Computed values

| Crystal | Space group | Case | Method | Theoretical direct band gap [eV] |
|---|---|---|---|---|
| SnNa2GeCl6 | R3 | -0.5% strain applied along the [1-100] axis | LMBJ | 4.675 |
| BiSb3STe5 | Pm | uniaxial ε_[001] = +2.4%, ε⊥ = 0 | TM | 0.362 |
| AlGa5P5As | P3m1 | - | MN12-SX | 2.039 |
| AuRb2F5 | P4/mmm | - | PBEsol+D3(BJ) | 0.284 |